Ba3Ti4O9 (R-3m, no. 166), V_Ba× (9-fold site), 32-atom cell
functional: r2SCAN
mean outward relaxation of the nearest neighbours around the defect: 0.008 Å
greatest distance moved by any host atom: 0.347 Å

Mo4S2SeTe5 (P3m1, no. 156), V_Mo× (site 3 of 4), 36-atom cell
functional: r2SCAN+rVV10
mean outward relaxation of the nearest neighbours around the defect: 0.011 Å
greatest distance moved by any host atom: 0.214 Å

Ca3SnF2 (Cmcm, no. 63), V_F×, 24-atom cell
functional: r2SCAN
mean outward relaxation of the nearest neighbours around the defect: 0.001 Å
greatest distance moved by any host atom: 0.026 Å

Ge8S3Se4Te (Pm), neutral S vacancy (site 3 of 3), 32-atom cell
functional: r2SCAN+rVV10
mean outward relaxation of the nearest neighbours around the defect: -0.123 Å
greatest distance moved by any host atom: 0.747 Å

CaMg6Y (P-6m2), neutral Mg vacancy (site 2 of 2), 48-atom cell
functional: r2SCAN
mean outward relaxation of the nearest neighbours around the defect: 0.000 Å
greatest distance moved by any host atom: 0.384 Å

Pb8Se5Te3 (R-3m, no. 166), Te_Pb× (site 3 of 4), 48-atom cell
functional: HSE06
mean outward relaxation of the nearest neighbours around the defect: -0.039 Å
greatest distance moved by any host atom: 0.390 Å

Pd2CuSn (P4/mmm, no. 123), V_Sn×, 32-atom cell
functional: r2SCAN
mean outward relaxation of the nearest neighbours around the defect: -0.049 Å
greatest distance moved by any host atom: 0.096 Å

Lu2TiO5 (P21/m, no. 11), V_O× (next to 2 Lu and 2 Ti), 32-atom cell
functional: r2SCAN
mean outward relaxation of the nearest neighbours around the defect: 0.078 Å
greatest distance moved by any host atom: 0.144 Å

Y2AgGe2 (P4/mbm), neutral Ge-on-Ag antisite, 30-atom cell
functional: r2SCAN
mean outward relaxation of the nearest neighbours around the defect: 0.057 Å
greatest distance moved by any host atom: 0.177 Å

BaSiF6 (Fm-3m), neutral Ba vacancy, 32-atom cell
functional: r2SCAN
mean outward relaxation of the nearest neighbours around the defect: 0.032 Å
greatest distance moved by any host atom: 0.032 Å

Nb6WAl (Pm-3, no. 200), Al_W×, 32-atom cell
functional: r2SCAN
mean outward relaxation of the nearest neighbours around the defect: 0.011 Å
greatest distance moved by any host atom: 0.011 Å

CsBeBr3 (R3m, no. 160), V_Cs×, 35-atom cell
functional: PBEsol
mean outward relaxation of the nearest neighbours around the defect: 0.069 Å
greatest distance moved by any host atom: 0.189 Å

Mg2Cd2SeTe3 (Pmm2, no. 25), V_Te× (site 2 of 2), 32-atom cell
functional: HSE06
mean outward relaxation of the nearest neighbours around the defect: -0.179 Å
greatest distance moved by any host atom: 0.853 Å

HfSn3S3Se5 (P3m1, no. 156), Se_Sn× (site 3 of 3), 36-atom cell
functional: rVV10
mean outward relaxation of the nearest neighbours around the defect: -0.008 Å
greatest distance moved by any host atom: 0.096 Å

TiMo7 (P4/mmm, no. 123), V_Ti×, 32-atom cell
functional: r2SCAN
mean outward relaxation of the nearest neighbours around the defect: -0.040 Å
greatest distance moved by any host atom: 0.040 Å

Sc3MoN4 (P2/c, no. 13), V_Mo×, 32-atom cell
functional: r2SCAN
mean outward relaxation of the nearest neighbours around the defect: 0.086 Å
greatest distance moved by any host atom: 0.182 Å